PBE predicts that a sheet of Hf3Se5Te (+0.8% uniaxial strain along a shortest lattice vector) has a mean distance to the nearest neighbour of 2.706 Å, a height between the outermost atoms of 3.400 Å, a shortest distance from Se to its first shell of neighbours of 2.679 Å, a longest distance from Se to its first shell of neighbours of 2.692 Å and a transverse strain in the plane of -0.149 %.
WC gives AgRu (space group P-6m2) (remark: doubtful) a net magnetic moment of 0.26 μB per atom.
LDA predicts that NiHgF3 (space group Pm-3m) (spins alternating (001) planes) has a net magnetic moment of 0.00 μB per atom.
PBE predicts that Zr5Hf2N7 (space group C2/m) (C2/m ordering, 38% unlike pairs) has a density of states within about 0.4 eV of the Fermi level of 0.320 states/eV per atom.